Computed values

single Ag atom on suspended single-layer 1T-HfS2 with one V_S in the top face, saddle-point geometry for through-sheet diffusion by r2SCAN+rVV10 (remark: the spin state depends on the k-mesh) => Ag magnetic moment (Hirshfeld) 0.07 μ_B, net spin magnetization 1 μ_B
one silver atom on an unsupported 1T-TiS2 monolayer with two sulfur vacancies, one on each side, at the closest possible distance, saddle-point geometry for through-sheet diffusion by r2SCAN+rVV10 (remark: the spin state depends on the k-mesh) => Ag magnetic moment (Hirshfeld) 0.04 μ_B, net spin magnetization 3 μ_B
one Ag atom on free-standing pristine monolayer 1H-WSe2, at 6% biaxial tension, at its adsorption site by r2SCAN+rVV10 (remark: the spin state depends on the k-mesh) => Ag magnetic moment (Hirshfeld) 0.00 μ_B, net spin magnetization 1 μ_B
single Ag atom on suspended single-layer 1T-HfSe2 with one V_Se in the top face, adsorption from the upper side, relaxed by r2SCAN+rVV10 (remark: the spin state depends on the k-mesh) => Ag magnetic moment (Hirshfeld) 0.01 μ_B, net spin magnetization 1 μ_B
one Ag atom on free-standing monolayer 1H-MoS2 with two S vacancies, one in each face and as close as they can be, at 6% biaxial tension, at the transition state for passing through by r2SCAN+rVV10 (remark: the spin state depends on the k-mesh) => Ag magnetic moment (Hirshfeld) 0.08 μ_B, net spin magnetization 1 μ_B
single Ag atom on freestanding graphene with a double vacancy, saddle-point geometry for through-sheet diffusion by r2SCAN+rVV10 (remark: the spin state depends on the k-mesh) => Ag magnetic moment (Hirshfeld) 0.00 μ_B, net spin magnetization 0 μ_B